First-principles data

Zr3CaSrO8 [#8]
functional: HSE06 hybrid DFT
average distance from the Ca site to its 3 nearest neighbors: 2.385 Å